First-principles data

r2SCAN meta-GGA gives Cs₃(B₁₂H₁₂)Cl (space group R3̄m) a high-frequency relative permittivity of 2.83, an ε0 − ε∞ of 2.70, a refractive index n of 1.68, an optical birefringence of 0.003, a normal-incidence reflectance below the band gap of 0.065 and an electronic polarisability of 33.2 Å³ per formula unit. HSE06 hybrid DFT predicts that diindium triselenide (space group P3̄m1) has a high-frequency relative permittivity of 8.37, a refractive index n of 2.89, an optical birefringence of 0.432, a normal-incidence reflectance below the band gap of 0.236 and an electronic polarisability of 21.9 Å³ per formula unit. When In2Se3 (phase not stated) is measured, the electronic permittivity is 9.53. HSE06 hybrid DFT predicts that the zinc gallium oxide Zn₂Ga₂O₅ (space group R3m) has a high-frequency relative permittivity of 3.73, a refractive index n of 1.93, an optical birefringence of 0.013, a normal-incidence reflectance below the band gap of 0.101 and an electronic polarisability of 11.1 Å³ per formula unit. r2SCAN meta-GGA predicts that the strontium platinum zirconium oxide Sr₂PtZrO₆ (space group Fm3̄m) (remark: has imaginary modes) has a high-frequency relative permittivity of 5.10, a refractive index n of 2.26, an optical birefringence of 0.000, a normal-incidence reflectance below the band gap of 0.149, an electronic polarisability of 18.2 Å³ per formula unit and an ωLO,max of 799 1/cm.